Computed values

r2SCAN gives rhombohedral Ba3IrMgO6 (space group R-3c, no. 167) a zz component of the Ir electric-field-gradient tensor in its principal axis system of -25.6 ×10²¹ V/m², a η_Q(Ir) of 0.33, an absolute value of eQV_zz/h at the iridium nucleus of 505 MHz and a highest zero-field quadrupole resonance frequency of the Ir nuclei of 257 MHz. r2SCAN gives Fe4PtAl5 (space group P4/mmm) a zz component of the Pt electric-field-gradient tensor in its principal axis system of -9.07 ×10²¹ V/m² and a η_Q(Pt) of 0.00. r2SCAN predicts that SrPt2ZnAl (space group I-4m2) has a zz component of the Pt electric-field-gradient tensor in its principal axis system of -17.8 ×10²¹ V/m² and a η_Q(Pt) of 0.18. r2SCAN+rVV10 gives monoclinic AuCuI6Rb2 (space group C2/m, no. 12) a zz component of the Au electric-field-gradient tensor in its principal axis system of 7.58 ×10²¹ V/m², a η_Q(Au) of 0.08, an absolute value of eQV_zz/h at the gold nucleus of 100 MHz and a highest zero-field quadrupole resonance frequency of the Au nuclei of 50.2 MHz. r2SCAN predicts that orthorhombic NiPtSi4Y2 (space group Amm2, no. 38) has a zz component of the Pt electric-field-gradient tensor in its principal axis system of 2.80 ×10²¹ V/m² and a η_Q(Pt) of 0.75. r2SCAN predicts that tetragonal CaCuGe2Ir (space group I-4m2, no. 119) has a zz component of the Ir electric-field-gradient tensor in its principal axis system of -12.1 ×10²¹ V/m² and a η_Q(Ir) of 0.00. r2SCAN gives Sr5Cu2Ga (space group I4/mcm) a zz component of the Ga electric-field-gradient tensor in its principal axis system of 0.49 ×10²¹ V/m² and a η_Q(Ga) of 0.00. r2SCAN+rVV10 gives trigonal Au2PtSb6 (space group P-31m, no. 162) a zz component of the Pt electric-field-gradient tensor in its principal axis system of -2.87 ×10²¹ V/m², a η_Q(Pt) of 0.00, a zz component of the Au electric-field-gradient tensor in its principal axis system of -1.30 ×10²¹ V/m², a η_Q(Au) of 0.00, an absolute value of eQV_zz/h at the gold nucleus of 17.2 MHz and a highest zero-field quadrupole resonance frequency of the Au nuclei of 8.58 MHz. r2SCAN predicts that monoclinic CoPdPt (space group C2/m, no. 12) has a zz component of the Pt electric-field-gradient tensor in its principal axis system of -4.84 ×10²¹ V/m² and a η_Q(Pt) of 0.36. r2SCAN predicts that monoclinic CoPd6Pt (space group C2/m, no. 12) has a zz component of the Pt electric-field-gradient tensor in its principal axis system of -2.36 ×10²¹ V/m² and a η_Q(Pt) of 0.85. r2SCAN predicts that LaMgIrSi2 (space group I-4m2) has a zz component of the La electric-field-gradient tensor in its principal axis system of -0.68 ×10²¹ V/m², an absolute value of eQV_zz/h at the lanthanum nucleus of 3.39 MHz and a highest zero-field quadrupole resonance frequency of the La nuclei of 0.727 MHz. r2SCAN gives monoclinic Cu4Pd2Pt3 (space group C2/m, no. 12) a zz component of the Pd electric-field-gradient tensor in its principal axis system of 0.51 ×10²¹ V/m², a η_Q(Pd) of 0.67, an absolute value of eQV_zz/h at the palladium nucleus of 8.16 MHz and a highest zero-field quadrupole resonance frequency of the Pd nuclei of 2.28 MHz.